Within rev-vdW-DF2, CH2COH adsorbed on Rh(111) is found to have a shortest bond from adsorbate C to surface Rh of 2.07 Å, a C-H bond length within the adsorbate of 1.10 Å, a C-C bond length within the adsorbate of 1.48 Å, a C-O bond length within the adsorbate of 1.36 Å and a O-H bond length within the adsorbate of 0.99 Å.